Relaxed structures from a DFT study of interstitial H at the perfect screw dislocation in GaAs (F-43m)

They can include metastable forms and reference structures, such as a clean host or a free molecule. Learned potentials proposed many of the starting structures, and made any amorphous part.

The defect in the dipole's cell (As288Ga288H, charge +1), relaxed in r2SCAN:
577
Lattice="21.2493 -19.6576 2.0034 20.655 19.6576 -2.0062 0 0 16.0337" pbc="T T T"
Ga 30.105 10.236 -0.974
As 27.775 9.468 -0.753
Ga 13.838 6.886 -0.675
As 13.843 9.341 -0.744
As 25.461 6.189 -0.563
Ga 16.155 10.177 -0.595
Ga 23.121 10.264 -0.567
As 16.154 12.633 -0.56
Ga 25.429 13.56 -0.592
As 18.509 6.125 -0.504
Ga 20.817 6.968 -0.487
As 20.808 9.422 -0.528
As 23.113 12.72 -0.506
Ga 18.463 13.475 -0.472
Ga 18.537 3.673 -0.36
As 18.44 15.93 -0.325
Ga 20.741 16.785 -0.295
Ga 40.734 0.403 0.026
As 20.664 19.233 -0.031
Ga 5.791 0.482 0.112
As 25.695 -3.66 0.391
Ga 14.122 -2.955 0.381
As 5.689 2.922 0.385
Ga 35.994 3.614 0.424
Ga 28.013 -2.838 0.478
As 33.677 2.74 0.588
Ga 8.005 3.693 0.621
As 11.854 -3.883 0.692
As 8.01 6.16 0.735
As 30.403 -6.95 0.842
Ga 11.812 -6.297 0.771
Ga 31.289 6.958 0.9
As 10.335 9.397 0.986
As 31.291 9.413 0.979
As 9.46 -6.968 1.118
Ga 10.33 6.935 1.065
Ga 32.709 -6.149 1.2
As 28.943 6.249 1.218
Ga 12.665 10.17 1.21
As 32.692 -3.654 1.293
As 12.727 2.783 1.331
Ga 28.921 3.827 1.303
Ga 26.613 10.284 1.293
As 15.017 6.09 1.375
As 17.323 9.379 1.426
As 24.294 9.457 1.422
As 26.615 12.743 1.364
Ga 14.981 13.448 1.429
Ga 7.041 -2.767 1.527
Ga 15.029 3.632 1.521
As 21.987 6.159 1.526
Ga 17.33 6.923 1.476
Ga 24.295 7.004 1.451
Ga 19.635 10.218 1.477
As 19.625 12.673 1.527
Ga 21.934 13.516 1.523
As 4.74 -3.639 1.585
Ga 35.03 -2.926 1.584
H 30.341 0.361 1.602
As 26.643 2.921 1.579
As 10.712 -0.569 1.659
As 19.708 2.852 1.681
Ga 22.006 3.705 1.666
As 21.9 15.968 1.681
As 34.879 -0.479 1.905
Ga 12.945 0.368 1.918
Ga 26.603 0.469 1.888
As 17.501 -0.453 2.024
As 24.346 -0.396 1.982
Ga 2.287 0.439 2.003
Ga 19.791 0.405 1.97
Ga 37.217 0.377 2.006
As 6.959 -0.333 2.095
As 20.011 -16.805 2.29
Ga 22.315 -15.952 2.307
As 22.196 -3.691 2.29
Ga 17.569 -2.904 2.275
Ga 24.496 -2.838 2.33
As 22.286 -13.499 2.444
As 19.922 -6.987 2.443
Ga 22.232 -6.145 2.448
As 15.269 -3.752 2.403
As 37.171 2.817 2.383
Ga 4.536 3.729 2.407
Ga 17.631 -12.741 2.489
Ga 24.598 -12.664 2.518
As 17.621 -10.284 2.541
As 24.593 -10.205 2.549
Ga 19.935 -9.444 2.492
Ga 15.28 -6.205 2.538
As 15.312 -13.581 2.585
As 26.909 -6.908 2.611
As 29.262 -3.633 2.625
Ga 10.612 -2.914 2.611
Ga 26.906 -9.366 2.683
As 9.176 3.011 2.723
Ga 32.503 3.647 2.735
Ga 12.967 -9.475 2.757
As 12.969 -7.027 2.772
Ga 29.241 -6.112 2.791
As 32.479 6.108 2.831
Ga 30.111 10.25 3.037
Ga 9.077 0.607 3.068
As 11.523 6.106 3.137
As 33.919 -7.033 3.197
Ga 8.288 -6.099 3.187
Ga 11.524 3.638 3.231
Ga 29.95 0.678 3.32
As 30.135 3.063 3.268
Ga 13.84 6.915 3.336
Ga 27.775 7.015 3.276
As 13.831 9.378 3.267
As 27.782 9.468 3.268
As 8.315 -3.629 3.361
Ga 31.558 -2.943 3.372
As 25.462 6.194 3.45
Ga 16.151 10.189 3.412
Ga 23.118 10.256 3.442
As 16.144 12.646 3.447
Ga 25.425 13.551 3.408
As 18.501 6.114 3.504
Ga 20.811 6.96 3.52
As 20.806 9.415 3.479
As 23.112 12.71 3.5
Ga 18.455 13.484 3.538
As 36.22 -3.753 3.568
Ga 3.545 -2.833 3.648
As 16.216 2.81 3.585
Ga 18.525 3.658 3.649
Ga 25.472 3.744 3.577
Ga 38.524 -2.904 3.696
As 23.177 2.891 3.689
As 18.426 15.94 3.686
Ga 20.729 16.792 3.718
As 38.456 -0.453 3.945
As 27.833 -0.367 3.903
As 3.388 -0.394 3.99
As 20.958 -0.423 3.996
Ga 16.262 0.371 3.967
Ga 23.232 0.443 3.966
Ga 40.751 0.404 3.999
As 20.638 19.24 3.992
As 13.936 -0.483 4.069
Ga 5.655 0.439 4.075
Ga 33.917 0.391 4.064
As 23.483 -16.771 4.287
Ga 18.832 -15.996 4.325
As 18.736 -3.727 4.294
Ga 21.034 -2.872 4.265
Ga 18.761 -6.18 4.441
As 25.684 -3.645 4.401
Ga 14.078 -2.927 4.388
As 31.705 -0.601 4.403
As 5.711 2.906 4.395
As 18.802 -13.541 4.472
As 25.762 -13.475 4.529
Ga 21.116 -12.698 4.457
As 21.105 -10.241 4.498
Ga 23.42 -9.403 4.536
As 16.453 -7.021 4.528
As 23.408 -6.944 4.478
Ga 27.994 -2.815 4.482
Ga 35.997 3.641 4.452
Ga 14.152 -12.759 4.637
Ga 16.459 -9.475 4.562
Ga 25.722 -6.108 4.571
As 33.687 2.796 4.644
Ga 28.076 -12.659 4.701
As 14.146 -10.309 4.71
As 28.076 -10.205 4.709
As 11.744 -3.663 4.678
Ga 7.999 3.83 4.681
Ga 11.759 -6.146 4.772
As 7.988 6.253 4.759
Ga 30.402 -9.432 4.939
As 30.411 -6.975 4.858
Ga 31.284 6.945 4.906
As 10.339 9.408 4.997
As 31.288 9.403 4.982
As 9.451 -6.945 5.135
Ga 10.334 6.95 5.072
Ga 32.765 -6.311 5.201
As 28.958 6.182 5.244
As 32.81 -3.892 5.288
Ga 12.666 10.176 5.254
Ga 26.6 10.292 5.298
As 12.72 2.733 5.369
Ga 28.936 3.729 5.38
As 15.011 6.072 5.379
As 17.322 9.376 5.429
As 24.289 9.453 5.431
As 26.599 12.742 5.375
Ga 7.061 -2.81 5.501
Ga 15.026 3.608 5.536
As 21.982 6.159 5.534
Ga 17.325 6.916 5.484
Ga 24.29 6.999 5.462
Ga 19.635 10.218 5.482
As 19.629 12.675 5.53
Ga 14.983 13.443 5.452
Ga 21.941 13.521 5.527
As 4.746 -3.655 5.584
Ga 35.081 -2.957 5.591
As 26.631 2.928 5.594
Ga 9.041 0.554 5.673
As 19.706 2.852 5.686
Ga 22.005 3.707 5.672
As 21.912 15.976 5.681
As 35.149 -0.504 5.934
Ga 19.777 0.403 5.946
Ga 26.7 0.493 5.896
As 17.497 -0.461 5.97
As 6.833 -0.39 6.025
As 24.414 -0.384 5.993
Ga 2.28 0.439 6.048
Ga 37.392 0.381 6.018
Ga 12.85 0.328 6.132
As 20.009 -16.807 6.293
Ga 22.313 -15.959 6.309
As 22.204 -3.684 6.306
Ga 17.559 -2.908 6.269
As 22.288 -13.505 6.45
As 15.261 -3.761 6.383
Ga 24.504 -2.828 6.351
As 37.201 2.814 6.386
Ga 4.533 3.728 6.389
Ga 17.635 -12.73 6.501
Ga 24.599 -12.666 6.527
Ga 19.938 -9.437 6.504
As 19.927 -6.982 6.456
Ga 15.277 -6.214 6.533
Ga 22.237 -6.14 6.46
As 15.32 -13.563 6.609
As 17.625 -10.275 6.555
As 24.588 -10.211 6.556
As 26.897 -6.935 6.613
As 29.226 -3.668 6.609
Ga 12.962 -9.48 6.73
Ga 26.906 -9.393 6.685
As 12.96 -7.027 6.718
As 9.171 2.867 6.655
Ga 29.218 -6.129 6.79
Ga 10.61 -3.016 6.825
Ga 32.434 3.652 6.786
As 32.462 6.112 6.849
As 31.662 -0.613 6.951
Ga 30.105 10.237 7.044
As 10.696 -0.591 7.083
As 11.508 6.099 7.14
Ga 8.267 -6.106 7.208
Ga 31.567 -3.043 7.179
Ga 11.48 3.636 7.206
As 33.916 -7.028 7.271
As 30.125 2.874 7.336
Ga 13.839 6.885 7.342
Ga 27.763 7.031 7.258
As 13.844 9.339 7.273
As 27.773 9.474 7.263
As 8.272 -3.65 7.402
Ga 16.156 10.176 7.421
Ga 25.428 13.561 7.423
As 18.508 6.125 7.513
As 25.46 6.187 7.456
Ga 20.816 6.968 7.53
As 20.808 9.423 7.488
Ga 23.12 10.265 7.45
As 16.155 12.632 7.457
As 23.113 12.721 7.511
Ga 18.463 13.475 7.545
As 36.219 -3.761 7.605
Ga 3.561 -2.824 7.649
As 16.239 2.816 7.601
Ga 25.47 3.735 7.609
Ga 38.519 -2.908 7.72
As 23.169 2.891 7.696
Ga 18.536 3.673 7.657
As 18.441 15.929 7.692
Ga 20.741 16.785 7.722
Ga 33.825 0.334 7.861
Ga 23.213 0.441 7.949
As 38.459 -0.46 8.017
As 3.487 -0.381 8.003
As 20.924 -0.419 7.993
As 27.78 -0.392 7.968
Ga 16.426 0.381 7.97
Ga 40.74 0.404 8.04
As 20.666 19.234 7.986
As 14.186 -0.505 8.056
Ga 5.791 0.482 8.128
As 23.476 -16.768 8.298
Ga 18.845 -15.986 8.335
As 18.719 -3.721 8.299
Ga 21.019 -2.868 8.269
Ga 29.984 0.562 8.318
Ga 18.751 -6.176 8.448
As 25.694 -3.66 8.41
Ga 14.122 -2.955 8.398
As 5.689 2.922 8.402
Ga 35.988 3.614 8.443
As 18.812 -13.535 8.479
As 25.765 -13.474 8.54
Ga 21.122 -12.696 8.463
As 21.108 -10.242 8.506
Ga 23.421 -9.405 8.546
As 16.44 -7.014 8.537
As 23.409 -6.949 8.487
Ga 28.004 -2.815 8.498
Ga 16.449 -9.47 8.573
Ga 25.722 -6.116 8.577
As 33.678 2.737 8.615
Ga 8.005 3.693 8.638
Ga 14.135 -12.742 8.651
Ga 28.072 -12.636 8.745
As 14.126 -10.281 8.719
As 28.076 -10.186 8.734
As 11.854 -3.882 8.709
Ga 11.812 -6.297 8.788
As 8.01 6.159 8.752
As 30.404 -6.955 8.862
Ga 31.284 6.963 8.919
Ga 30.409 -9.421 8.952
As 10.336 9.396 9.003
As 31.291 9.418 8.997
As 9.46 -6.967 9.135
Ga 10.33 6.934 9.082
Ga 32.715 -6.164 9.221
As 28.939 6.258 9.233
Ga 12.667 10.165 9.229
As 32.707 -3.679 9.317
As 12.726 2.783 9.348
Ga 28.945 3.838 9.31
Ga 26.611 10.288 9.309
As 15.016 6.09 9.393
As 17.323 9.379 9.444
As 24.293 9.459 9.438
As 26.615 12.747 9.38
Ga 14.983 13.445 9.448
Ga 7.041 -2.767 9.544
Ga 15.029 3.632 9.538
As 21.986 6.16 9.543
Ga 17.33 6.923 9.494
Ga 24.294 7.006 9.467
Ga 19.635 10.219 9.494
As 19.624 12.673 9.544
Ga 21.934 13.516 9.54
As 4.739 -3.638 9.601
Ga 35.039 -2.932 9.601
As 26.659 2.91 9.596
As 10.712 -0.569 9.675
As 19.706 2.852 9.698
Ga 22.004 3.705 9.683
As 21.899 15.968 9.698
As 34.908 -0.485 9.915
Ga 12.946 0.368 9.934
Ga 26.599 0.442 9.915
As 17.498 -0.453 10.041
As 24.335 -0.396 10
Ga 2.288 0.439 10.02
Ga 19.787 0.406 9.987
Ga 37.233 0.377 10.019
As 6.958 -0.333 10.112
As 20.012 -16.805 10.306
Ga 22.315 -15.952 10.323
As 22.192 -3.693 10.306
Ga 17.568 -2.904 10.292
Ga 24.489 -2.837 10.345
As 15.268 -3.752 10.42
As 37.176 2.817 10.397
Ga 4.537 3.73 10.424
As 22.286 -13.498 10.46
Ga 17.63 -12.741 10.506
Ga 24.598 -12.663 10.535
Ga 19.934 -9.444 10.509
As 19.921 -6.988 10.459
Ga 22.23 -6.146 10.464
As 15.312 -13.581 10.604
As 17.62 -10.284 10.558
As 24.593 -10.205 10.565
As 26.909 -6.909 10.626
Ga 15.28 -6.204 10.555
As 29.266 -3.632 10.632
Ga 10.612 -2.914 10.628
Ga 26.906 -9.366 10.699
As 9.176 3.011 10.74
Ga 32.478 3.647 10.749
Ga 12.967 -9.473 10.774
As 12.969 -7.026 10.789
Ga 29.238 -6.106 10.805
As 32.479 6.109 10.846
Ga 30.019 0.613 10.92
Ga 9.076 0.606 11.084
Ga 30.11 10.254 11.053
As 33.922 -7.041 11.218
Ga 8.288 -6.097 11.204
Ga 11.524 3.638 11.248
As 11.523 6.106 11.155
As 30.13 3.016 11.264
Ga 27.772 7.024 11.286
As 13.832 9.376 11.287
As 27.781 9.475 11.285
As 8.315 -3.628 11.378
Ga 31.566 -2.935 11.372
Ga 13.84 6.914 11.355
Ga 16.151 10.188 11.43
Ga 25.425 13.551 11.426
As 18.501 6.114 11.521
As 25.462 6.195 11.463
Ga 20.811 6.96 11.537
As 20.806 9.415 11.496
Ga 23.118 10.257 11.459
As 16.144 12.645 11.467
As 23.112 12.711 11.517
As 36.224 -3.757 11.586
As 16.216 2.81 11.602
Ga 25.476 3.743 11.575
Ga 18.455 13.484 11.556
Ga 38.526 -2.906 11.714
Ga 3.545 -2.833 11.666
As 23.178 2.892 11.704
Ga 18.524 3.659 11.667
As 18.426 15.939 11.705
Ga 20.728 16.792 11.736
As 27.907 -0.336 11.895
As 38.462 -0.454 11.963
As 3.387 -0.394 12.008
As 20.952 -0.423 12.014
Ga 16.262 0.372 11.985
Ga 23.224 0.444 11.978
Ga 40.755 0.404 12.017
As 20.637 19.24 12.012
As 13.935 -0.483 12.086
Ga 5.655 0.439 12.093
Ga 33.925 0.374 12.056
As 23.483 -16.771 12.303
Ga 18.834 -15.995 12.341
As 18.736 -3.727 12.311
Ga 21.033 -2.872 12.281
As 31.69 -0.573 12.286
As 25.687 -3.642 12.409
Ga 14.078 -2.927 12.406
As 5.711 2.907 12.412
As 18.804 -13.54 12.488
As 25.763 -13.475 12.546
Ga 21.117 -12.697 12.473
As 21.106 -10.24 12.515
As 16.453 -7.02 12.544
As 23.409 -6.943 12.493
Ga 18.761 -6.18 12.458
Ga 27.984 -2.772 12.461
Ga 36 3.641 12.464
Ga 16.459 -9.474 12.579
Ga 23.42 -9.401 12.552
Ga 25.723 -6.104 12.584
As 33.694 2.788 12.639
Ga 14.15 -12.757 12.653
Ga 28.076 -12.658 12.718
As 14.147 -10.308 12.726
As 28.076 -10.205 12.725
As 11.744 -3.662 12.695
Ga 7.999 3.831 12.698
Ga 11.759 -6.145 12.789
As 7.988 6.253 12.776
As 30.41 -6.974 12.871
Ga 31.284 6.949 12.913
Ga 30.401 -9.431 12.955
As 10.339 9.41 13.013
As 31.288 9.406 12.998
Ga 10.334 6.951 13.089
As 9.451 -6.943 13.152
Ga 32.763 -6.31 13.216
As 28.958 6.185 13.248
As 32.808 -3.892 13.294
Ga 28.933 3.732 13.334
Ga 12.664 10.179 13.272
Ga 26.601 10.292 13.316
As 12.72 2.733 13.386
As 15.011 6.072 13.397
As 17.322 9.375 13.447
As 24.289 9.453 13.448
As 26.599 12.742 13.393
Ga 7.061 -2.81 13.518
Ga 17.325 6.916 13.501
Ga 24.29 6.999 13.475
Ga 19.636 10.218 13.499
As 19.629 12.675 13.547
Ga 14.981 13.444 13.47
Ga 21.941 13.52 13.545
As 4.746 -3.655 13.602
Ga 35.078 -2.962 13.607
As 26.632 2.931 13.599
Ga 15.027 3.608 13.554
As 21.982 6.16 13.55
Ga 9.041 0.554 13.69
As 19.706 2.852 13.703
Ga 22.005 3.708 13.684
As 21.912 15.976 13.698
As 35.151 -0.507 13.941
Ga 26.704 0.492 13.85
As 17.497 -0.46 13.989
As 6.833 -0.39 14.042
As 24.418 -0.383 13.998
Ga 19.776 0.403 13.964
Ga 37.394 0.38 14.033
Ga 12.85 0.328 14.15
Ga 2.279 0.439 14.067
As 20.011 -16.807 14.31
Ga 22.314 -15.959 14.326
As 22.207 -3.683 14.322
Ga 17.56 -2.908 14.287
As 15.262 -3.76 14.401
Ga 24.508 -2.826 14.358
As 37.202 2.814 14.399
Ga 4.533 3.728 14.406
As 22.288 -13.504 14.467
Ga 17.637 -12.729 14.517
Ga 24.6 -12.665 14.544
Ga 19.939 -9.436 14.52
As 19.928 -6.981 14.473
Ga 15.278 -6.213 14.55
Ga 22.239 -6.139 14.476
As 15.321 -13.562 14.623
As 17.626 -10.274 14.571
As 24.589 -10.21 14.572
As 26.897 -6.933 14.627
As 29.216 -3.664 14.604
Ga 12.963 -9.478 14.746
Ga 26.907 -9.392 14.701
As 12.96 -7.026 14.735
As 9.171 2.867 14.672
Ga 29.217 -6.125 14.802
Ga 10.61 -3.015 14.842
As 31.693 -0.617 14.834
Ga 32.476 3.659 14.767
As 32.464 6.116 14.858
As 10.696 -0.591 15.1
Ga 8.267 -6.106 15.226
Ga 31.548 -3.042 15.172
Ga 11.479 3.637 15.223
As 11.508 6.099 15.157
As 33.913 -7.023 15.288
As 30.129 2.953 15.327
Ga 27.768 7.023 15.27
As 8.272 -3.65 15.419
As 36.214 -3.759 15.624
As 16.24 2.816 15.618
Ga 25.467 3.739 15.607
Ga 38.515 -2.907 15.738
Ga 3.561 -2.825 15.667
As 23.17 2.891 15.71
Ga 33.828 0.343 15.86
Ga 29.902 0.603 15.926
As 38.45 -0.46 16.038
As 3.487 -0.382 16.02
As 20.931 -0.418 16.01
As 27.74 -0.412 15.964
Ga 16.426 0.38 15.988
Ga 23.223 0.442 15.959
As 14.186 -0.505 16.073
As 23.476 -16.768 16.316
As 18.722 -3.72 16.316
Ga 21.022 -2.867 16.286
Ga 18.847 -15.986 16.351
As 18.812 -13.535 16.495
Ga 21.123 -12.695 16.479
As 21.109 -10.241 16.523
As 23.41 -6.948 16.504
Ga 18.752 -6.175 16.465
As 25.765 -13.473 16.557
Ga 16.45 -9.469 16.589
Ga 23.422 -9.404 16.562
As 16.441 -7.013 16.554
Ga 25.725 -6.117 16.593
Ga 14.139 -12.74 16.664
As 14.127 -10.28 16.735
Ga 28.072 -12.635 16.762
As 28.076 -10.185 16.751
Ga 30.409 -9.418 16.968
